Calculated properties

compound  symmetry  method  result
scandium orthotantalate  Pnc2, no. 30  r2SCAN meta-GGA  effective e33 along the optimum direction 2.38 C/m²; max. longitudinal piezo coefficient d 12.3 pC/N; highest shear-mode piezoelectric charge coefficient 27.8 pC/N; magnitude of the piezoelectric charge constant under hydrostatic pressure 4.0 pC/N; maximum g33 over all directions 48.7 mV m/N; square of the maximum thickness-mode electromechanical coupling factor 8.1 %
Ag2ZnSiSe4  I-4  r2SCAN meta-GGA  effective e33 along the optimum direction 0.28 C/m²; magnitude of the piezoelectric charge constant under hydrostatic pressure 0.0 pC/N; maximum g33 over all directions 87.1 mV m/N; square of the maximum thickness-mode electromechanical coupling factor 1.0 %; max. e31,f (clamped film) 0.39 C/m²; energy-harvesting figure of merit FOM_max 1.7 GPa
Mn3SnO8  P63mc, no. 186  r²SCAN+U and HSE06  effective e33 along the optimum direction 0.26 C/m²; max. longitudinal piezo coefficient d 2.1 pC/N; highest shear-mode piezoelectric charge coefficient 3.6 pC/N; magnitude of the piezoelectric charge constant under hydrostatic pressure 0.5 pC/N; maximum g33 over all directions 27.2 mV m/N; square of the maximum thickness-mode electromechanical coupling factor 0.2 %
Ba2TiSi2O8  P4bm, no. 100  r2SCAN meta-GGA  effective e33 along the optimum direction 1.06 C/m²; max. longitudinal piezo coefficient d 18.2 pC/N; highest shear-mode piezoelectric charge coefficient 43.9 pC/N; magnitude of the piezoelectric charge constant under hydrostatic pressure 5.6 pC/N; maximum g33 over all directions 137 mV m/N; square of the maximum thickness-mode electromechanical coupling factor 8.1 %
cerium triformate  R3m, no. 160  r²SCAN+U and HSE06  effective e33 along the optimum direction 0.39 C/m²; max. longitudinal piezo coefficient d 6.5 pC/N; highest shear-mode piezoelectric charge coefficient 12.6 pC/N; magnitude of the piezoelectric charge constant under hydrostatic pressure 2.4 pC/N; maximum g33 over all directions 90.7 mV m/N; square of the maximum thickness-mode electromechanical coupling factor 2.0 %
SrTi2O5  C2, no. 5  r2SCAN meta-GGA  effective e33 along the optimum direction 2.28 C/m²; max. longitudinal piezo coefficient d 11.7 pC/N; highest shear-mode piezoelectric charge coefficient 14.1 pC/N; magnitude of the piezoelectric charge constant under hydrostatic pressure 3.7 pC/N; maximum g33 over all directions 41.0 mV m/N; square of the maximum thickness-mode electromechanical coupling factor 6.9 %
Ca2BiO2(AsO4)  Cmc21  r2SCAN meta-GGA  effective e33 along the optimum direction 0.07 C/m²; max. longitudinal piezo coefficient d 2.4 pC/N; highest shear-mode piezoelectric charge coefficient 7.2 pC/N; magnitude of the piezoelectric charge constant under hydrostatic pressure 4.6 pC/N; maximum g33 over all directions 17.7 mV m/N; square of the maximum thickness-mode electromechanical coupling factor 0.0 %
Cs3SbS3  P213, no. 198  r²SCAN+rVV10 and r²SCAN  effective e33 along the optimum direction 0.05 C/m²; max. longitudinal piezo coefficient d 4.0 pC/N; highest shear-mode piezoelectric charge coefficient 6.9 pC/N; magnitude of the piezoelectric charge constant under hydrostatic pressure 0.0 pC/N; maximum g33 over all directions 52.8 mV m/N; square of the maximum thickness-mode electromechanical coupling factor 0.1 %
Y4Al4O11  Pm  r2SCAN meta-GGA  effective e33 along the optimum direction 0.44 C/m²; max. longitudinal piezo coefficient d 1.6 pC/N; highest shear-mode piezoelectric charge coefficient 3.6 pC/N; magnitude of the piezoelectric charge constant under hydrostatic pressure 1.5 pC/N; maximum g33 over all directions 8.9 mV m/N; square of the maximum thickness-mode electromechanical coupling factor 0.3 %
ordered Mg0.5Cd0.5O  Cm, no. 8  r2SCAN meta-GGA  effective e33 along the optimum direction 1.01 C/m²; max. longitudinal piezo coefficient d 9.8 pC/N; highest shear-mode piezoelectric charge coefficient 17.8 pC/N; magnitude of the piezoelectric charge constant under hydrostatic pressure 0.9 pC/N; maximum g33 over all directions 118 mV m/N; square of the maximum thickness-mode electromechanical coupling factor 7.4 %
BiCrAsO6  C2  r²SCAN+U and HSE06  effective e33 along the optimum direction 2.64 C/m²; max. longitudinal piezo coefficient d 55.1 pC/N; highest shear-mode piezoelectric charge coefficient 141 pC/N; magnitude of the piezoelectric charge constant under hydrostatic pressure 4.8 pC/N; maximum g33 over all directions 99.5 mV m/N; square of the maximum thickness-mode electromechanical coupling factor 8.4 %
BaBi2Ga2O7  C2, no. 5  r2SCAN meta-GGA  effective e33 along the optimum direction 0.44 C/m²; max. longitudinal piezo coefficient d 7.9 pC/N; highest shear-mode piezoelectric charge coefficient 14.1 pC/N; magnitude of the piezoelectric charge constant under hydrostatic pressure 9.4 pC/N; maximum g33 over all directions 87.9 mV m/N; square of the maximum thickness-mode electromechanical coupling factor 2.8 %
MnCr2GeSe6  R3, no. 146  r²SCAN+U and HSE06  effective e33 along the optimum direction 0.30 C/m²; max. longitudinal piezo coefficient d 3.7 pC/N; highest shear-mode piezoelectric charge coefficient 7.5 pC/N; magnitude of the piezoelectric charge constant under hydrostatic pressure 0.7 pC/N; maximum g33 over all directions 20.3 mV m/N; square of the maximum thickness-mode electromechanical coupling factor 0.4 %
Hf2Ni2AlBi  I-42d, no. 122  r2SCAN meta-GGA  effective e33 along the optimum direction 0.06 C/m²; max. longitudinal piezo coefficient d 0.4 pC/N; highest shear-mode piezoelectric charge coefficient 1.0 pC/N; magnitude of the piezoelectric charge constant under hydrostatic pressure 0.0 pC/N; maximum g33 over all directions 1.8 mV m/N; square of the maximum thickness-mode electromechanical coupling factor 0.0 %
Mg3Ga2Se6  R3, no. 146  r²SCAN+rVV10 and r²SCAN  effective e33 along the optimum direction 0.22 C/m²; max. longitudinal piezo coefficient d 5.9 pC/N; highest shear-mode piezoelectric charge coefficient 10.5 pC/N; magnitude of the piezoelectric charge constant under hydrostatic pressure 2.9 pC/N; maximum g33 over all directions 81.0 mV m/N; square of the maximum thickness-mode electromechanical coupling factor 1.1 %
Tl2HgSiSe4  I-42m  r²SCAN+rVV10 and r²SCAN  effective e33 along the optimum direction 0.54 C/m²; max. longitudinal piezo coefficient d 25.9 pC/N; highest shear-mode piezoelectric charge coefficient 47.2 pC/N; magnitude of the piezoelectric charge constant under hydrostatic pressure 0.0 pC/N; maximum g33 over all directions 107 mV m/N; square of the maximum thickness-mode electromechanical coupling factor 2.7 %
strontium orthogermanate  Pna21, no. 33  r2SCAN meta-GGA  effective e33 along the optimum direction 0.18 C/m²; max. longitudinal piezo coefficient d 2.3 pC/N; highest shear-mode piezoelectric charge coefficient 5.6 pC/N; magnitude of the piezoelectric charge constant under hydrostatic pressure 0.4 pC/N; maximum g33 over all directions 21.1 mV m/N; square of the maximum thickness-mode electromechanical coupling factor 0.2 %
Bi2MoO6  Pca21  r2SCAN meta-GGA  effective e33 along the optimum direction 3.63 C/m²; max. longitudinal piezo coefficient d 45.2 pC/N; highest shear-mode piezoelectric charge coefficient 77.5 pC/N; magnitude of the piezoelectric charge constant under hydrostatic pressure 46.9 pC/N; maximum g33 over all directions 96.0 mV m/N; square of the maximum thickness-mode electromechanical coupling factor 33.7 %
Ca2ZnAsP  Cmc21, no. 36  r2SCAN meta-GGA  effective e33 along the optimum direction 0.70 C/m²; max. longitudinal piezo coefficient d 13.7 pC/N; highest shear-mode piezoelectric charge coefficient 22.2 pC/N; magnitude of the piezoelectric charge constant under hydrostatic pressure 2.5 pC/N; maximum g33 over all directions 85.1 mV m/N; square of the maximum thickness-mode electromechanical coupling factor 4.1 %
β-NaFeO2-type magnesium tin nitride  -  r2SCAN meta-GGA  effective e33 along the optimum direction 1.31 C/m²; max. longitudinal piezo coefficient d 8.8 pC/N; highest shear-mode piezoelectric charge coefficient 11.2 pC/N; magnitude of the piezoelectric charge constant under hydrostatic pressure 1.1 pC/N; maximum g33 over all directions 81.1 mV m/N; square of the maximum thickness-mode electromechanical coupling factor 7.8 %
C4H2N5O6Rb  Pc  r²SCAN+rVV10 and r²SCAN  effective e33 along the optimum direction 0.19 C/m²; max. longitudinal piezo coefficient d 10.1 pC/N; highest shear-mode piezoelectric charge coefficient 19.6 pC/N; magnitude of the piezoelectric charge constant under hydrostatic pressure 3.1 pC/N; maximum g33 over all directions 244 mV m/N; square of the maximum thickness-mode electromechanical coupling factor 2.7 %
Cs3B6H12S4Br  P63mc  r2SCAN meta-GGA  effective e33 along the optimum direction 0.15 C/m²; max. longitudinal piezo coefficient d 8.3 pC/N; highest shear-mode piezoelectric charge coefficient 9.9 pC/N; magnitude of the piezoelectric charge constant under hydrostatic pressure 1.2 pC/N; maximum g33 over all directions 172 mV m/N; square of the maximum thickness-mode electromechanical coupling factor 1.9 %
thallium arsenic selenide  R3m, no. 160  r²SCAN+rVV10 and r²SCAN  effective e33 along the optimum direction 0.82 C/m²; max. longitudinal piezo coefficient d 43.3 pC/N; highest shear-mode piezoelectric charge coefficient 43.3 pC/N; magnitude of the piezoelectric charge constant under hydrostatic pressure 10.2 pC/N; maximum g33 over all directions 196 mV m/N; square of the maximum thickness-mode electromechanical coupling factor 9.4 %
Cr4SiSe8  F-43m, no. 216  r²SCAN and PBEsol+U  effective e33 along the optimum direction 0.14 C/m²; max. longitudinal piezo coefficient d 2.2 pC/N; highest shear-mode piezoelectric charge coefficient 3.8 pC/N; magnitude of the piezoelectric charge constant under hydrostatic pressure 0.0 pC/N; maximum g33 over all directions 16.0 mV m/N; square of the maximum thickness-mode electromechanical coupling factor 0.2 %